With r²SCAN, we obtain for the Σ53 (6-41)[11-2] symmetric tilt grain boundary in fcc Al a minimum Al–Al separation of 2.58 Å.
Calculations on the Σ31 (651)[-111] symmetric tilt grain boundary in CsCl-type NiAl with r²SCAN (remark: a lower structure may exist; may depend on the cell's size) yield a minimum Al–Al separation of 2.62 Å, a minimum Al-Ni distance of 2.30 Å and a minimum Ni–Ni separation of 2.51 Å.
With r²SCAN, we obtain for the Σ29 (423)[11-2] symmetric tilt grain boundary in CsCl-type IrAl a minimum Al–Al separation of 2.70 Å, a minimum Al-Ir distance of 2.38 Å and a minimum Ir–Ir separation of 2.57 Å.